Calculations on C16H17NO3S2 (space group P-1) with r2SCAN+rVV10 shifted to the HSE06 gap yield a refractive index at long wavelengths of 1.85, an electronic permittivity of 3.41, a refractive index at 589 nm of 1.92, a birefringence at long wavelengths of 0.348, a birefringence at 589 nm of 0.439 and a Abbe number of 12.
Calculations on BaAgScTe3 (space group P21/m) with r2SCAN+rVV10 shifted to the HSE06 gap yield a refractive index at long wavelengths of 2.93, an electronic permittivity of 8.59, a refractive index at 589 nm of 3.55, a birefringence at long wavelengths of 0.139, a birefringence at 589 nm of 0.507 and an onset of direct absorption at 1 per μm of 1.39 eV.